At the PBEsol level, MoVC2 (P-3m1) shows a ΔEf of -0.1 eV per atom.
At the AM05 level, Sc3RuAg2 (P4/mmm) (remark: doubtful: it includes the strain energy of another functional's geometry) shows a ΔEf of -0.4 eV per atom.
According to PET-OMat-S (machine-learned potential), ZrTi3C2S2 (P3m1, #156) has a ΔEf of -1.3 eV per atom.
At the LDA level, Ti3Zn2N (P4132, #213) (remark: doubtful: it includes the strain energy of another functional's geometry) shows a ΔEf of -0.9 eV per atom.
At the HSE06 level, CoIn8 (P-62m) (remark: doubtful: it includes the strain energy of another functional's geometry) shows a ΔEf of 0.1 eV per atom.
According to rev-vdW-DF2, Ti2F3I3 (Amm2, #38) has a ΔEf of -2.1 eV per atom.
According to PBEsol, RbO8 (C2/m) has a ΔEf of -0.4 eV per atom.
According to MACE-MPA-0 (machine-learned potential), Mn2Co3Al (Cmmm) has a ΔEf of -0.2 eV per atom.
At the HSE06 level, In8P5As2Sb (Amm2, #38) shows a ΔEf of -0.3 eV per atom.
At the LDA level, Mg2Cd3SeTe4 (R3m) (remark: doubtful: it includes the strain energy of another functional's geometry) shows a ΔEf of -0.6 eV per atom.
According to rVV10, Sc3CF3 (R-3, #148) has a ΔEf of -2.6 eV per atom.
At the LDA level, Ga3Al3Sb2PAs3 (Cm) shows a ΔEf of -0.3 eV per atom.
At the PET-MAD-S 1.6+D3(BJ) (machine-learned potential) level, an isolated sheet of ZrPtSe4 (C2/m, #12) (1L) shows a ΔEf of -0.9 eV per atom.
At the LDA level, W3RuIr2 (P4/mmm, #123) (remark: doubtful: it includes the strain energy of another functional's geometry) shows a ΔEf of -0.2 eV per atom.
According to PBEsol, Ag3Cu4 (I4mm) has a ΔEf of 0.1 eV per atom.
At the r2SCAN level, BeZnGe2As4 (I-4, #82) shows a ΔEf of -0.2 eV per atom.
At the N12 level, BaCu2InS4 (I-42m, #121) shows a ΔEf of -0.7 eV per atom.
At the PBEsol level, Sc4GeAs2Se (P2/m, #10) shows a ΔEf of -1.4 eV per atom.
According to LAK, Ag2In4AsPTe4 (C222, #21) (remark: doubtful: it includes the strain energy of another functional's geometry) has a ΔEf of -0.4 eV per atom.
According to HSE06, Sc2In2GaN5 (C2/m, #12) (remark: doubtful: it includes the strain energy of another functional's geometry) has a ΔEf of -0.7 eV per atom.
According to r2SCAN, Mn2SnF6 (P-31m, #162) has a ΔEf of -2.7 eV per atom.
According to LAK, Fr2Sb3 (Fmmm, #69) (remark: doubtful: it includes the strain energy of another functional's geometry) has a ΔEf of -0.4 eV per atom.
According to PBEsol, WHf2S6 (P-31m, #162) has a ΔEf of -1.1 eV per atom.
At the GAM level, Ba8Sr3CaN4Bi4 (I4/mmm, #139) shows a ΔEf of -0.4 eV per atom.
According to PBEsol, Bi3Sb2Te2 (C2/m, #12) has a ΔEf of 0.0 eV per atom.
According to PET-OMat-S (machine-learned potential), Ir4Pt4Cu5Ni (P1, #1) has a ΔEf of 0.0 eV per atom.
At the LDA level, Sr2Au2Bi (P4/mbm, #127) shows a ΔEf of -0.8 eV per atom.
According to LAK, Ru8GeSi7 (P4/mmm, #123) has a ΔEf of -0.5 eV per atom.
At the PBEsol level, La2RhSe (R-3m, #166) shows a ΔEf of -1.3 eV per atom.
At the r2SCAN level, Sb4STe5 (Pm, #6) (remark: doubtful: it includes the strain energy of another functional's geometry) shows a ΔEf of -0.1 eV per atom.
At the WC level, Nb2FePtSn2 (I-42d) shows a ΔEf of -0.4 eV per atom.
At the PBEsol level, HgZnSn2Sb4 (Ama2) shows a ΔEf of 0.0 eV per atom.